Computed values

the reaction CH2CHCHCH* → CH2CHCCH* + H* on Ru(10-15)
functional: harmonic transition-state theory on rev-vdW-DF2
remark: this method missed its lab check on barriers
log10 of the forward rate constant in s⁻¹ (200 °C): 9.8
log10 of the forward rate constant in s⁻¹ (300 °C): 10.3
log10 of the forward rate constant in s⁻¹ (400 °C): 10.8
log10 of the backward rate constant in s⁻¹ (300 °C, per site at unit coverages): 5.6

reaction Cu(hfac)2* → Cu(hfac)* + hfac* on Al-terminated θ-CuAl2(001) precovered with 3.8 C2H5 per nm², 1.83 nm² cell, hfac: hexafluoroacetylacetonate
functional: harmonic transition-state theory on rev-vdW-DF2
remark: this method missed its lab check on clean surfaces' barriers; the surface itself rearranges; may be too fast, as any rise to the separated fragments isn't counted; further bonds break past the saddle
log10 of the forward rate constant in s⁻¹ (200 °C): 8.4
log10 of the forward rate constant in s⁻¹ (300 °C): 8.9
log10 of the forward rate constant in s⁻¹ (400 °C): 9.3
log10 of the reaction probability per collision from the gas (300 °C, if the layer doesn't block it): 0.0